PBE0-D3(BJ)//ωB97X-D3(BJ) run on gas-phase reaction Si(CH3)3(OCH3) + SiF(OSiH3)3 → SiF(CH3)3 + Si(OCH3)(OSiH3)3, second reactant: a molecular model of a fluoride; surface modeled: silica (remark: not checked against measurements) finished: ΔrH(298 K) = -12.1 kJ mol⁻¹
CCSD(T)//PBE0-D3(BJ) run on gas-phase reaction SiMe3(OEt) → SiHMe3 + MeCHO (remark: not checked against measurements) finished: ΔH_rxn at 298 K = 168.6 kJ mol⁻¹
ωB97M-V//ωB97X-D3(BJ) run on the gas-phase ligand exchange TaCl5 + SiH2I2 → TaCl4I + SiH2ClI (remark: not checked against measurements) finished: ΔrH(298 K) = 1.6 kJ mol⁻¹, ΔG_rxn (100 °C, 1 bar) = -3.5 kJ mol⁻¹, ΔG_rxn (200 °C, 1 bar) = -4.9 kJ mol⁻¹, ΔG_rxn (300 °C, 1 bar) = -6.2 kJ mol⁻¹, ΔG_rxn (400 °C, 1 bar) = -7.5 kJ mol⁻¹
ωB97M(2)//PBE0-D3(BJ) run on gas-phase reaction GeCl3(OiPr) → GeHCl3 + Me2CO (remark: not checked against measurements) finished: ΔH_rxn at 298 K = 90.8 kJ mol⁻¹
ωB97M-V//ωB97X-D3(BJ) run on gas-phase reaction Hf(CH3)2Cp2 + cyclo[OSiH2OSiH2OSiH2] → Hf(OSiH2OSiH2OSiH2(cyclo[CHCHCHCHCH]))(CH3)2Cp, second reactant: a molecular model of a siloxane ring of three Si; surface modeled: silica (remark: not checked against measurements) finished: ΔrH(298 K) = 48.2 kJ mol⁻¹, ΔG_rxn (100 °C, 1 bar) = 97.0 kJ mol⁻¹, ΔG_rxn (200 °C, 1 bar) = 112.0 kJ mol⁻¹, ΔG_rxn (300 °C, 1 bar) = 127.0 kJ mol⁻¹, ΔG_rxn (400 °C, 1 bar) = 142.2 kJ mol⁻¹
ωB97M-V//ωB97X-D3(BJ) run on Hf(CH3O)4 + AlH3 → HfH(CH3O)3 + AlH2(CH3O) (gas-phase ligand exchange) (remark: not checked against measurements) finished: ΔrH(298 K) = 19.6 kJ mol⁻¹, ΔG_rxn (100 °C, 1 bar) = 8.8 kJ mol⁻¹, ΔG_rxn (200 °C, 1 bar) = 4.4 kJ mol⁻¹, ΔG_rxn (300 °C, 1 bar) = -0.3 kJ mol⁻¹, ΔG_rxn (400 °C, 1 bar) = -5.2 kJ mol⁻¹
CCSD(T)//PBE0-D3(BJ) run on the gas-phase reaction Rh(CH2CHCH2)(CO)2 → Rh(CH2CHCH2)(CO) + CO (remark: not checked against measurements) finished: ΔrH(298 K) = 184.4 kJ mol⁻¹
ωB97M-V//ωB97X-D3(BJ) run on the gas-phase abstraction Nb(CH3)3Cl2 + H → Nb(CH3)3Cl + HCl (remark: this method missed its lab check on transition metals' reaction enthalpies) finished: ΔrH(298 K) = -66.9 kJ mol⁻¹, ΔG_rxn (100 °C, 1 bar) = -93.6 kJ mol⁻¹, ΔG_rxn (200 °C, 1 bar) = -101.2 kJ mol⁻¹, ΔG_rxn (300 °C, 1 bar) = -108.6 kJ mol⁻¹, ΔG_rxn (400 °C, 1 bar) = -115.9 kJ mol⁻¹
ωB97M-V//ωB97X-D3(BJ) run on gas-phase reaction HN(CH3)2 + Si(O)(OSiH3)2 → Si(OH)(OSiH3)2(N(CH3)2), second reactant: a molecular model of a silanone, which is an Si=O; surface modeled: silica (remark: not checked against measurements) finished: ΔrH(298 K) = -259.4 kJ mol⁻¹, ΔG_rxn (100 °C, 1 bar) = -197.5 kJ mol⁻¹, ΔG_rxn (200 °C, 1 bar) = -180.8 kJ mol⁻¹, ΔG_rxn (300 °C, 1 bar) = -164.4 kJ mol⁻¹, ΔG_rxn (400 °C, 1 bar) = -148.1 kJ mol⁻¹
PBE0-D3(BJ)//ωB97X-D3(BJ) run on gas-phase oxidative addition Ru(cod)(CO)2 + H2 → RuH2(cod)(CO)2, cod: 1,5-cyclooctadiene (remark: the same calculation in ωB97M-V missed its lab check on transition metals' reaction enthalpies) finished: ΔrH(298 K) = -84.1 kJ mol⁻¹
CCSD(T)//PBE0-D3(BJ) run on the gas-phase reaction CH3CH2OH → C2H4 + H2O (remark: not checked against measurements) finished: ΔrH(298 K) = 45.1 kJ mol⁻¹
CCSD(T)//ωB97X-D3(BJ) run on Si(CH3)4 + AlCl3 → SiCl(CH3)3 + Al(CH3)Cl2 (gas-phase ligand exchange) (remark: not checked against measurements) finished: ΔrH(298 K) = 29.0 kJ mol⁻¹
PW6B95-D3(BJ)//ωB97X-D3(BJ) run on the gas-phase oxidative addition RhCl(PF3) + CH3CH2I → Rh(C2H5)ClI(PF3) (remark: the same calculation in ωB97M-V missed its lab check on transition metals' reaction enthalpies) finished: ΔrH(298 K) = -180.9 kJ mol⁻¹
PW6B95-D3(BJ)//ωB97X-D3(BJ) run on reaction Al(CH3)3(g) + SiH2Cl2(g) → Al(SiHCl2)(CH3)2(g) + CH4(g) (remark: not checked against measurements) finished: ΔrH(298 K) = -13.8 kJ mol⁻¹
CCSD(T)//ωB97X-D3(BJ) run on the gas-phase ligand exchange NbI5 + Si2H6 → NbHI4 + SiH3SiH2I (remark: not checked against measurements) finished: ΔrH(298 K) = 7.1 kJ mol⁻¹
RPBE//PBE0-D3(BJ) run on the gas-phase reaction CH3C(O)NCH2 → CH2NCO + CH3 finished: ΔrH(298 K) = 237.1 kJ mol⁻¹